{"formula": "transition state in the aqueous cleavage of the Ge-H bond of Ge(GeH3)(SiH3)2-H (a cluster model of SiGe) by HF2⁻", "case": "3 further explicit waters, etchant at 1 mol/L, direct path with no adduct; at this point: Ge-F forms, Ge-H breaks and H transfer", "xc": "ωB97M-V/SMD//B3LYP-D4", "Ge-H Wiberg bond order (bond to the leaving group)": 0.35, "q_IAO(central Ge) [e]": 0.24, "partial charge on the leaving hydrogen from intrinsic atomic orbital analysis [e]": -0.26, "Wiberg bond index of the forming Ge–F bond": 0.33}